Calculated properties

We ran GFN1-xTB (tight binding) on orthorhombic Ga3In2As5 (Imm2, No. 44) and found that its elastic Debye temperature θD is 240.1 K.
When monoclinic Sc3S4 (C2/m, No. 12) is calculated with GGA-PBEsol, the formation energy per atom is -2.03 eV per atom.
We ran PET-OMat-S (machine-learned potential) on tetragonal PdCr (P4/mmm, No. 123) and found that its bulk modulus B0 is 151 GPa.
We ran r²SCAN on Ni2Ag2In5Bi (P3m1) (at 1.5 GPa) and found that its calculated electronic band gap is 0.00 eV.
When tetragonal RuSi2 (P4/mmm, No. 123) is calculated with r²SCAN, the density of electronic states g(E) within roughly 0.2 eV on either side of the Fermi level is 0.268 states/eV per atom and the mean magnitude of the group velocity on the Fermi surface is 4.550 10⁵ m/s.
We ran r²SCAN+SOC on trigonal V2ErCs3O8 (P-3m1, No. 164) and found that its maximum atom-resolved spin moment is 2.865 μB and its magnitude of the largest atomic orbital magnetic moment is 0.965 μB.
We ran TASK on orthorhombic AgNb5 (Cmmm, No. 65) (uniaxially strained by -1.6% along [001]) and found that its density of electronic states g(E) within roughly 0.2 eV on either side of the Fermi level is 0.862 states/eV per atom.
We ran r²SCAN on orthorhombic CdAg7 (Fmmm, No. 69) and found that its ρ is 10.23 g/cc, its mean NN distance is 2.897 angstrom, its unit-cell parameter a is 5.795 angstrom, its cell length b is 8.317 angstrom, its c lattice constant is 11.68 angstrom and its mean bond length between the Cd site and its 12 nearest neighbours is 2.926 angstrom.
When triclinic C20H17ClN2O4 (P1, No. 1) (under an applied pressure of 1.5 GPa) is calculated with rVV10 (remark: doubtful), the me* is 5.47 mₑ.
When triclinic C12H14MnN4O14 (P-1, No. 2) (under an applied pressure of 0.5 GPa) is calculated with HSE, the maximum atom-resolved spin moment is 4.187 μB.
We ran HSE06+D3 on C14H12Br4 (P-1) (at 0.5 GPa) and found that its calculated min. direct gap is 3.621 eV and its hole effective mass (harmonic mean over directions) is 1.791 mₑ.
When orthorhombic NiPtCo2 (Pmma, No. 51) is calculated with GGA-PBEsol, the magnetic moment per atom is 1.07 Bohr magnetons per atom.